First-principles data

- 4H-silicon carbide, V_Si–V_Si pair: HSE06 (remark: v_Si–v_Si(-3) can rearrange into a lower defect; the host may rearrange around v_Si–v_Si(-3); v_Si–v_Si(-4) can rearrange into a lower defect; v_Si–v_Si(-4) may not be converged) (4-/3-) CTL above the VBM 2.94 eV, (4-/3-) CTL below the CBM 0.20 eV
- BaP3 (C2/m), N on P's site, site 8j at 0.08 0.27 0.71: r2SCAN+rVV10 with HSE06 band edges (0/+) CTL above the VBM 0.17 eV, (0/+) CTL below the CBM 0.99 eV
- Na3NdSc2Te6 (C2/m), Nd vacancy: r2SCAN+rVV10 with HSE06 band edges (remark: further charges may be stable; 4f levels left out) (2-/+) CTL above the VBM 0.50 eV, (2-/+) CTL below the CBM 1.02 eV, (3-/2-) CTL above the VBM 0.65 eV, (3-/2-) CTL below the CBM 0.87 eV
- MgCdZn₂Te₄ (magnesium cadmium zinc telluride) (I4̄2m, No. 121), Li_Zn center: r2SCAN+rVV10 with HSE06 band edges (-/0) CTL above the VBM 0.07 eV, (-/0) CTL below the CBM 2.17 eV
- wurtzite aluminum antimonide, Hᵢ center: HSE06 (-/+) CTL above the VBM 0.55 eV, (-/+) CTL below the CBM 1.09 eV
- Sr₃B₂S₆ (C2/c, No. 15), F_S center, on the 8f position with (x, y, z) = (0.22, 0.31, 0.78): r2SCAN with HSE06 band edges (0/+) CTL above the VBM 2.40 eV, (0/+) CTL below the CBM 0.91 eV
- ordered Mg₀.₂₅Cd₀.₇₅S (P4̄3m, No. 215), Cdᵢ center: HSE06 (remark: further charges may be stable) (0/2+) CTL above the VBM 2.53 eV, (0/2+) CTL below the CBM 0.17 eV
- Li₂PdO₂ (lithium palladium oxide) (Immm, No. 71), Pdᵢ center: r2SCAN with HSE06 band edges (2-/-) CTL above the VBM 2.81 eV, (2-/-) CTL below the CBM 0.39 eV
- GaCuSr₂O₃S (P4/nmm, No. 129), Mg_Ga center: r2SCAN with HSE06 band edges (-/0) CTL above the VBM 0.10 eV, (-/0) CTL below the CBM 1.96 eV
- TmAcWO₆ (thulium actinium tungsten oxide) (P312, No. 149), Zr_Ac center: r2SCAN with HSE06 band edges (remark: further charges may be stable; 4f levels left out) (0/+) CTL above the VBM 3.67 eV, (0/+) CTL below the CBM 1.00 eV
- AlCdSbTe (R3m, No. 160), Si_Al center: r2SCAN+rVV10 with HSE06 band edges (0/+) CTL above the VBM 1.48 eV, (0/+) CTL below the CBM 0.30 eV, (-/0) CTL above the VBM 1.50 eV, (-/0) CTL below the CBM 0.27 eV
- GaAl₂N₃ (gallium aluminum nitride) (Cm, No. 8), Hᵢ center: r2SCAN with HSE06 band edges (-/+) CTL above the VBM 2.91 eV, (-/+) CTL below the CBM 1.77 eV
- 9R perovskite barium metasilicate, C_O center, Wyckoff position 9e at (0.5, 0, 0): HSE06 (remark: further charges may be stable) (2-/-) CTL above the VBM 3.31 eV, (2-/-) CTL below the CBM 2.00 eV
- post-aragonite barium carbonate, F_O center, Wyckoff position 4e at (0.25, 0.55, 0.63): DD-RSH-CAM (remark: further charges may be stable) (-/+) CTL above the VBM 5.28 eV, (-/+) CTL below the CBM 3.51 eV
- NaBa₃TaO₆ (sodium barium tantalum oxide) (R3̄c, No. 167), N_O center: DD-RSH-CAM (remark: further charges may be stable) (2+/3+) CTL above the VBM 1.56 eV, (2+/3+) CTL below the CBM 4.77 eV, (+/2+) CTL above the VBM 2.62 eV, (+/2+) CTL below the CBM 3.72 eV, (0/+) CTL above the VBM 2.74 eV, (0/+) CTL below the CBM 3.60 eV
- In2O3 (Pbcn), In vacancy: HSE06 (2+/3+) CTL above the VBM 0.68 eV, (2+/3+) CTL below the CBM 1.79 eV, (+/2+) CTL above the VBM 0.74 eV, (+/2+) CTL below the CBM 1.74 eV, (-/+) CTL above the VBM 1.75 eV, (-/+) CTL below the CBM 0.73 eV